Within r2SCAN, Ba4La4Cu4O9(BO3)3 [Pmm2] is found to have a NN B–O separation of 1.38 Å, a NN Cu–O separation of 1.93 Å, a NN La–O separation of 2.41 Å and a NN Ba–O separation of 2.72 Å. Within r2SCAN+rVV10, Na3LaAc2Te6 [C2/m] is found to have a NN La–Te separation of 3.24 Å, a NN Na–Te separation of 3.26 Å and a NN Ac–Te separation of 3.31 Å. Sc6PtP2Se3 [C2/m] was studied in r2SCAN, where its ratio of absorption cross-section to particle volume for a small sphere suspended in water at wavelengths of 400 to 700 nm equals 13 μm²/μm³ and its ratio of absorption cross-section to particle volume for a small sphere suspended in water at wavelengths of 700 to 1350 nm equals 14 μm²/μm³. Within r2SCAN, SrZnGa2Si [Imm2] is found to have a ρλ along the worst axis of 39.7 ×10⁻¹⁶ Ω m².